DFT results

At the SevenNet-l3i5 (machine-learned potential) level, neutral V_W (site 3 of 7) in Ta-Nb-W compound Ta4NbW11 [P-4m2] (32 atoms per supercell, pure elements as reference) shows a formation energy of 3.84 eV.

At the r²SCAN level, a neutral Mo vacancy (site 1 of 2) in TiMo2Se6 [P3m1] (36-atom cell, from the pure elements) (remark: doubtful: it includes the strain energy of another functional's geometry) shows a formation energy of 5.48 eV.

According to PET-OMAD-S (machine-learned potential), neutral Mo_W in Nb-W-Mo compound NbWMo2 [P4/mmm] (32 atoms per supercell, pure elements as reference) has a formation energy of 0.04 eV.

According to PBEsol+D3, neutral Al_Zn (next to 3 Al and 6 Mg) in Mg-Zn-Al compound MgZnAl [P31m] (27 atoms per supercell, pure elements as reference) (remark: doubtful: it includes the strain energy of another functional's geometry) has a formation energy of 0.19 eV.

At the r²SCAN level, neutral V_O (site 3 of 3) in double perovskite NaLa2IrO6 (40 atoms per supercell, pure elements as reference) shows a formation energy of 3.98 eV.

At the SOGGA level, a neutral Cu vacancy in Ni3Cu [Cmmm] (32-atom cell, Ni-rich) (remark: doubtful: it includes the strain energy of another functional's geometry) shows a formation energy of 1.86 eV.

According to TM, neutral Hf_i in Hf-In compound Hf5In3 [P63/mcm] (In-rich case, periodic cell with 32 atoms) (remark: doubtful: it includes the strain energy of another functional's geometry) has a formation energy of 2.17 eV.

At the SevenNet-0+D3(BJ) (machine-learned potential) level, a neutral O interstitial in GaB2P3 [Cm] (24-atom cell, from the pure elements) shows a formation energy of -1.22 eV.

According to PBEsol, a neutral Al vacancy (10-fold site) in Y3Ru2Al9 [Immm] (42-atom cell, from the pure elements) has a formation energy of 2.02 eV.

According to r²SCAN, a neutral Cd-on-Te antisite (next to 3 Cd and 3 Pb) in Pb2CdSnTe4 [R3m] (32-atom cell, from the pure elements) has a formation energy of 2.12 eV.

According to r²SCAN, neutral V_Fe in Ca3FeN3 (calcium iron nitride) [P63/m] (28 atoms per supercell, pure elements as reference) (remark: doubtful) has a formation energy of 3.98 eV.

At the PBEsol level, neutral V_Sb in Ga3AlP3Sb [R3m] (32 atoms per supercell, pure elements as reference) (remark: doubtful) shows a formation energy of 1.66 eV.

At the r²SCAN level, neutral Ni_Ga (next to 5 Ga) in Ce-Ni-Ga compound CeNiGa6 [P4/mmm] (32 atoms per supercell, pure elements as reference) (remark: doubtful: it includes the strain energy of another functional's geometry) shows a formation energy of -0.89 eV.

At the LDA level, neutral O_i in Cd6SnO8 (cadmium tin oxide) [Fm-3m] (30 atoms per supercell, pure elements as reference) (remark: doubtful: it includes the strain energy of another functional's geometry) shows a formation energy of 0.89 eV.

According to PET-OMat-S (machine-learned potential), neutral S_i in Ga2STe2 [Imm2] (35 atoms per supercell, pure elements as reference) has a formation energy of 0.98 eV.

According to GAM, neutral As_Ga (site 4 of 4) in InGa4NAs4 [Cm] (30 atoms per supercell, pure elements as reference) (remark: doubtful: it includes the strain energy of another functional's geometry) has a formation energy of 2.23 eV.

At the r²SCAN level, neutral V_K (13-fold site) in K5AgO2Cl2 [Cmmm] (30 atoms per supercell, pure elements as reference) shows a formation energy of 2.63 eV.

At the HSE06 level, neutral V_Si (site 3 of 5) in SnSi5C4Ge2 [Pm] (24 atoms per supercell, pure elements as reference) (remark: doubtful: it includes the strain energy of another functional's geometry) shows a formation energy of -1.08 eV.

At the HSE06 level, a neutral Se vacancy (site 1 of 2) in Pb2SeTe [C2/m] (36-atom cell, from the pure elements) (remark: doubtful: it includes the strain energy of another functional's geometry) shows a formation energy of 2.51 eV.

At the PET-OMAD-S (machine-learned potential) level, neutral V_Tl in TlAsTe2 [R3m] (28 atoms per supercell, pure elements as reference) shows a formation energy of 0.50 eV.

At the r²SCAN-L level, neutral Nb_Si in NbWSiC3 [P3m1] (24 atoms per supercell, pure elements as reference) (remark: doubtful: it includes the strain energy of another functional's geometry) shows a formation energy of -0.01 eV.

According to r²SCAN, neutral V_O (next to 2 Fe and 2 Zr) in Fe2ZrO5 (iron zirconium oxide) [Cmcm] (48 atoms per supercell, pure elements as reference) (remark: doubtful: the run may have ended in a false, metastable or unconverged electronic or spin state) has a formation energy of 5.58 eV.

At the PBEsol level, neutral V_Al (next to 10 Al and 4 Cr) in Cr-Al compound CrAl2 [Cmcm] (Cr-rich case, periodic cell with 48 atoms) shows a formation energy of 1.19 eV.

According to PBEsol, neutral V_Cs in CsTlBr2 (cesium thallium bromide) [R-3m] (28 atoms per supercell, pure elements as reference) has a formation energy of 4.05 eV.

At the r²SCAN+D3(BJ) level, neutral F_i in Mg3CdZn2O6 (magnesium cadmium zinc oxide) [C222] (24 atoms per supercell, pure elements as reference) shows a formation energy of -0.29 eV.

At the PBEsol level, neutral V_Hf (site 3 of 3) in Hf3ZrC2N2 [P4mm] (32 atoms per supercell, pure elements as reference) (remark: doubtful) shows a formation energy of 4.63 eV.

According to PBEsol, neutral V_W in CaWO4 (calcium tungsten oxide) [C2/c] (24 atoms per supercell, pure elements as reference) has a formation energy of 12.21 eV.

According to PBEsol+D3, neutral Ga_As (site 3 of 5) in Ga7PAs5Sb [Cm] (42 atoms per supercell, pure elements as reference) (remark: doubtful: it includes the strain energy of another functional's geometry) has a formation energy of 1.82 eV.

At the HSE06 level, neutral Ta_Al (12-fold site) in Ta-Co-Al compound TaCoAl5 [P4/mmm] (28 atoms per supercell, pure elements as reference) (remark: doubtful: it includes the strain energy of another functional's geometry) shows a formation energy of -0.36 eV.

According to MACE-MPA-0 (machine-learned potential), a neutral Fe-on-Cu antisite in Ti2FeRh2CuAl2 [P-4m2] (32-atom cell, from the pure elements) has a formation energy of -0.22 eV.

At the LDA level, neutral V_Pb (site 2 of 3) in MgPb3Se2Te2 [R3m] (32 atoms per supercell, pure elements as reference) (remark: doubtful: it includes the strain energy of another functional's geometry) shows a formation energy of 2.43 eV.

According to PBEsol, a neutral Cu-on-Y antisite (12-fold site) in Y5AgCu2 [I4/mcm] (32-atom cell, from the pure elements) has a formation energy of 0.87 eV.